At the r2SCAN meta-GGA level, cubic Pd2Te [Fm-3m, no. 225] shows a solar absorptance of a flat surface of 38 %, a plasmonic figure of merit −ε′/ε″ at 633 nm of 0.66, a 633 nm reflectivity of 47 % and a T_vis (daylight, 10 nm thick film) of 65 %. At the r2SCAN meta-GGA level, tetragonal Zr2CuSb3 [P-4m2, no. 115] shows a solar absorptance of a flat surface of 49 %, a plasmonic figure of merit −ε′/ε″ at 633 nm of 0.00, a 633 nm reflectivity of 46 %, a T_vis (daylight, 10 nm thick film) of 31 %, a reflectance difference between polarizations at 633 nm of 0 points and a middle principal plasma frequency normalised by the highest of 1. According to r2SCAN meta-GGA, beta-Nb2C has a solar absorptance of a flat surface of 45 %, a plasmonic figure of merit −ε′/ε″ at 633 nm of 0.00, a 633 nm reflectivity of 54 %, a reflectance difference between polarizations at 633 nm of 3 points and a middle principal plasma frequency normalised by the highest of 0.84. At the r2SCAN meta-GGA level, Zr3CuAl5 [P-3m1] shows a solar absorptance of a flat surface of 45 %, a plasmonic figure of merit −ε′/ε″ at 300 nm of 0.00, a 300 nm reflectivity of 45 %, a T_vis (daylight, 10 nm thick film) of 20 %, a reflectance difference between polarizations at 300 nm of 1 points and a middle principal plasma frequency normalised by the highest of 1. At the r2SCAN meta-GGA level, tetragonal ordered AuGa0.5Al1.5 [P-4m2, no. 115] shows a solar absorptance of a flat surface of 30 %, a plasmonic figure of merit −ε′/ε″ at 633 nm of 0.95, a 633 nm reflectivity of 58 %, a T_vis (daylight, 10 nm thick film) of 56 %, a reflectance difference between polarizations at 633 nm of 2 points and a middle principal plasma frequency normalised by the highest of 1. At the r2SCAN meta-GGA level, orthorhombic CaMgPd [Pnma, no. 62] shows a solar absorptance of a flat surface of 30 %, a plasmonic figure of merit −ε′/ε″ at 350 nm of 0.63, a 350 nm reflectivity of 49 %, a T_vis (daylight, 10 nm thick film) of 40 %, a reflectance difference between polarizations at 350 nm of 2 points and a middle principal plasma frequency normalised by the highest of 0.94. At the r2SCAN meta-GGA level, BaGe [Cmcm] shows a solar absorptance of a flat surface of 60 %, a plasmonic figure of merit −ε′/ε″ at 800 nm of 0.00, a 800 nm reflectivity of 36 % and a T_vis (daylight, 10 nm thick film) of 33 %. At the r2SCAN meta-GGA level, cubic IrPtP [F-43m, no. 216] shows a solar absorptance of a flat surface of 43 %, a plasmonic figure of merit −ε′/ε″ at 450 nm of 0.30, a 450 nm reflectivity of 54 % and a reflectance difference between polarizations at 450 nm of 0 points. At the r2SCAN+rVV10 level, trigonal BaGaSn [P3m1, no. 156] shows a solar absorptance of a flat surface of 57 %, a plasmonic figure of merit −ε′/ε″ at 633 nm of 0.00, a 633 nm reflectivity of 49 %, a T_vis (daylight, 10 nm thick film) of 35 % and a reflectance difference between polarizations at 633 nm of 19 points. At the r2SCAN+rVV10 level, tetragonal Li2TlBi2 [I4mm, no. 107] shows a solar absorptance of a flat surface of 28 %, a plasmonic figure of merit −ε′/ε″ at 350 nm of 0.62 and a middle principal plasma frequency normalised by the highest of 1. According to r2SCAN+rVV10, orthorhombic ScCuSi [Pnma, no. 62] has a solar absorptance of a flat surface of 48 %, a plasmonic figure of merit −ε′/ε″ at 633 nm of 0.00, a 633 nm reflectivity of 51 %, a T_vis (daylight, 10 nm thick film) of 25 % and a reflectance difference between polarizations at 633 nm of 6 points. According to r2SCAN meta-GGA, Nb3Au2 [I4/mmm] has a solar absorptance of a flat surface of 42 %, a plasmonic figure of merit −ε′/ε″ at 633 nm of 0.00, a 633 nm reflectivity of 54 % and a light transmittance τv for a 10-nm-thick layer of 15 %. At the r2SCAN meta-GGA level, tetragonal ScNi2Si3 [I4/mmm, no. 139] shows a solar absorptance of a flat surface of 46 %, a plasmonic figure of merit −ε′/ε″ at 633 nm of 0.00, a 633 nm reflectivity of 51 %, a T_vis (daylight, 10 nm thick film) of 28 %, a reflectance difference between polarizations at 633 nm of 12 points and a middle principal plasma frequency normalised by the highest of 1. At the r2SCAN meta-GGA level, hexagonal CaCuZn4 [P-6m2, no. 187] shows a solar absorptance of a flat surface of 28 %, a plasmonic figure of merit −ε′/ε″ at 800 nm of 1.71, a 800 nm reflectivity of 82 %, a T_vis (daylight, 10 nm thick film) of 33 %, a reflectance difference between polarizations at 800 nm of 5 points and a middle principal plasma frequency normalised by the highest of 0.78. At the r2SCAN meta-GGA level, Al2Hf5N3 [R-3m] shows a solar absorptance of a flat surface of 45 %, a plasmonic figure of merit −ε′/ε″ at 800 nm of 0.00, a 800 nm reflectivity of 54 %, a T_vis (daylight, 10 nm thick film) of 21 %, a reflectance difference between polarizations at 800 nm of 2 points and a middle principal plasma frequency normalised by the highest of 1. At the r2SCAN meta-GGA level, cubic Pd3Sb [Fm-3m, no. 225] shows a solar absorptance of a flat surface of 34 %, a plasmonic figure of merit −ε′/ε″ at 800 nm of 1.24, a 800 nm reflectivity of 73 %, a T_vis (daylight, 10 nm thick film) of 50 % and a reflectance difference between polarizations at 800 nm of 0 points. According to r2SCAN meta-GGA, hexagonal LiZnGa [P-6m2, no. 187] has a solar absorptance of a flat surface of 29 %, a plasmonic figure of merit −ε′/ε″ at 300 nm of 2.06, a 300 nm reflectivity of 79 %, a T_vis (daylight, 10 nm thick film) of 19 % and a reflectance difference between polarizations at 300 nm of 9 points. According to r2SCAN+rVV10, YGeS [P4/nmm] has a solar absorptance of a flat surface of 46 %, a plasmonic figure of merit −ε′/ε″ at 633 nm of 0.60 and a 633 nm reflectivity of 58 %. At the r2SCAN meta-GGA level, tetragonal Li2In3 [P4/mmm, no. 123] shows a solar absorptance of a flat surface of 16 %, a plasmonic figure of merit −ε′/ε″ at 532 nm of 1.93, a 532 nm reflectivity of 83 %, a T_vis (daylight, 10 nm thick film) of 20 %, a reflectance difference between polarizations at 532 nm of 3 points and a middle principal plasma frequency normalised by the highest of 1. At the r2SCAN+rVV10 level, orthorhombic Ba2PbSb2 [Immm, no. 71] shows a solar absorptance of a flat surface of 57 %, a plasmonic figure of merit −ε′/ε″ at 1550 nm of 0.00, a 1550 nm reflectivity of 33 %, a T_vis (daylight, 10 nm thick film) of 38 %, a reflectance difference between polarizations at 1550 nm of 29 points and a middle principal plasma frequency normalised by the highest of 0.66. According to r2SCAN meta-GGA, CaRhPdGe2 [I-4m2] has a solar absorptance of a flat surface of 43 %, a plasmonic figure of merit −ε′/ε″ at 633 nm of 0.30, a 633 nm reflectivity of 53 %, a T_vis (daylight, 10 nm thick film) of 37 %, a reflectance difference between polarizations at 633 nm of 8 points and a middle principal plasma frequency normalised by the highest of 0.93. According to r2SCAN+rVV10, hexagonal ThCuSi [P63/mmc, no. 194] has a solar absorptance of a flat surface of 49 %, a plasmonic figure of merit −ε′/ε″ at 633 nm of 0.00, a 633 nm reflectivity of 53 %, a T_vis (daylight, 10 nm thick film) of 26 %, a reflectance difference between polarizations at 633 nm of 6 points and a middle principal plasma frequency normalised by the highest of 1. At the r2SCAN+rVV10 level, tetragonal NaSrSn2P2 [P4mm, no. 99] shows a solar absorptance of a flat surface of 57 %, a plasmonic figure of merit −ε′/ε″ at 633 nm of 0.00, a 633 nm reflectivity of 37 %, a T_vis (daylight, 10 nm thick film) of 46 %, a reflectance difference between polarizations at 633 nm of 18 points and a middle principal plasma frequency normalised by the highest of 1. According to r2SCAN meta-GGA, rhombohedral BaSn4P5 [R-3m, no. 166] has a solar absorptance of a flat surface of 44 %, a plasmonic figure of merit −ε′/ε″ at 800 nm of 0.17, a 800 nm reflectivity of 59 %, a T_vis (daylight, 10 nm thick film) of 21 % and a reflectance difference between polarizations at 800 nm of 1 points. At the r2SCAN meta-GGA level, cubic Sr3CaPt [Pm-3m, no. 221] shows a solar absorptance of a flat surface of 38 %, a plasmonic figure of merit −ε′/ε″ at 633 nm of 1.41, a 633 nm reflectivity of 70 %, a T_vis (daylight, 10 nm thick film) of 63 %, a reflectance difference between polarizations at 633 nm of 0 points and a middle principal plasma frequency normalised by the highest of 1. According to r2SCAN meta-GGA, L21 ScAu2In has a solar absorptance of a flat surface of 35 %, a plasmonic figure of merit −ε′/ε″ at 633 nm of 0.66, a 633 nm reflectivity of 65 %, a T_vis (daylight, 10 nm thick film) of 32 %, a reflectance difference between polarizations at 633 nm of 0 points and a middle principal plasma frequency normalised by the highest of 1. At the r2SCAN meta-GGA level, rhombohedral Sn2SbTe [R-3m, no. 166] shows a solar absorptance of a flat surface of 26 %, a plasmonic figure of merit −ε′/ε″ at 250 nm of 1.09, a 250 nm reflectivity of 52 %, a T_vis (daylight, 10 nm thick film) of 12 % and a reflectance difference between polarizations at 250 nm of 6 points. According to r2SCAN+rVV10, orthorhombic Ca3Ga2Ge [Cmcm, no. 63] has a solar absorptance of a flat surface of 53 %, a plasmonic figure of merit −ε′/ε″ at 633 nm of 0.00, a 633 nm reflectivity of 46 %, a T_vis (daylight, 10 nm thick film) of 28 % and a reflectance difference between polarizations at 633 nm of 13 points. At the r2SCAN meta-GGA level, orthorhombic LiMgCd [Cmcm, no. 63] shows a solar absorptance of a flat surface of 31 %, a plasmonic figure of merit −ε′/ε″ at 350 nm of 1.86, a 350 nm reflectivity of 77 %, a T_vis (daylight, 10 nm thick film) of 17 % and a reflectance difference between polarizations at 350 nm of 8 points. At the r2SCAN+rVV10 level, tetragonal Mg2PdIn2 [P4/mmm, no. 123] shows a solar absorptance of a flat surface of 16 %, a plasmonic figure of merit −ε′/ε″ at 633 nm of 1.95, a 633 nm reflectivity of 86 %, a T_vis (daylight, 10 nm thick film) of 21 %, a reflectance difference between polarizations at 633 nm of 2 points and a middle principal plasma frequency normalised by the highest of 1. According to r2SCAN+rVV10, Li5Cu2Ge2 [P-3m1] has a solar absorptance of a flat surface of 43 %, a plasmonic figure of merit −ε′/ε″ at 633 nm of 0.45 and a 633 nm reflectivity of 62 %. According to r2SCAN+rVV10, cubic PtBi2 has a solar absorptance of a flat surface of 36 % and a volume-normalized absorption cross-section of a small spherical particle in water, averaged over λ = 400–700 nm of 10.4 μm² per μm³.